Calculated properties

When MgNY<sub>3</sub> [Pm-3m] is calculated with optB88-vdW, the density of electronic states g(E) within roughly 0.4 eV on either side of the Fermi level is 0.888 states/eV per atom. We ran DFT-PBEsol on neutral antisite Cr on the Fe sublattice in CrFe<sub>4</sub>Rh [F-43m] (periodic cell with 24 atoms) (remark: doubtful) and found that its density of electronic states g(E) within roughly 0.4 eV on either side of the Fermi level is 0.980 states/eV per atom, its spin polarisation in the vicinity of the Fermi level is 10.20 %, its net magnetic moment of the simulation cell (spin only) is 19.31 μ_B and its maximum local spin moment is 2.124 μ_B. When neutral antisite Ta on the Co sublattice (next to 2 Co, 2 Ir, 6 Ru and 2 Ta) in Co<sub>3</sub>IrRu<sub>3</sub>Ta [P-4m2] (periodic cell with 32 atoms) is calculated with DFT-PBEsol, the density of electronic states g(E) within roughly 0.4 eV on either side of the Fermi level is 1.148 states/eV per atom. We ran DFT (r2SCAN) on Pd substituting for Au in A15 Zr3Au [Pm-3n] (1 in 8) and found that its density of electronic states g(E) within roughly 0.4 eV on either side of the Fermi level is 0.970 states/eV per atom. We ran BEEF-vdW on Al substituting for Si (site 1 of 4) in HfW2TiSi4 [Pm] (1 in 16) and found that its density of electronic states g(E) within roughly 0.4 eV on either side of the Fermi level is 0.512 states/eV per atom. We ran rev-vdW-DF2 on N<sub>8</sub>NbTi<sub>7</sub> [R-3m] and found that its density of electronic states g(E) within roughly 0.4 eV on either side of the Fermi level is 0.433 states/eV per atom. We ran r2SCAN+SOC on Zn on the Ga site (4-fold site) in Ga<sub>3</sub>Pt<sub>4</sub>SiSr<sub>2</sub> [C222] (site fraction 1/9) and found that its density of electronic states g(E) within roughly 0.4 eV on either side of the Fermi level is 0.411 states/eV per atom. When Co<sub>2</sub>FeMnNi<sub>4</sub> [P4mm] is calculated with OFR2, the density of electronic states g(E) within roughly 0.4 eV on either side of the Fermi level is 0.941 states/eV per atom, the spin polarisation in the vicinity of the Fermi level is -28.69 % and the maximum local spin moment is 3.331 μ_B. We ran DFT (LDA) on neutral antisite S on the Se sublattice (site 8 of 9) in SSe<sub>9</sub>Sn<sub>3</sub>Ti<sub>2</sub> [P1] (periodic cell with 30 atoms) and found that its density of electronic states g(E) within roughly 0.4 eV on either side of the Fermi level is 0.395 states/eV per atom. When Nb<sub>2</sub>Te [C2/m] is calculated with BLYP, the density of electronic states g(E) within roughly 0.4 eV on either side of the Fermi level is 0.653 states/eV per atom. We ran DFT (r2SCAN) on F on the N site in CaNRh [P4/mmm] (site fraction 1/8) and found that its density of electronic states g(E) within roughly 0.4 eV on either side of the Fermi level is 0.477 states/eV per atom. When W substituting for Zr in Sr2ZrAlO6 [Fm-3m] (1 in 4) is calculated with DFT (r2SCAN), the density of electronic states g(E) within roughly 0.4 eV on either side of the Fermi level is 0.319 states/eV per atom.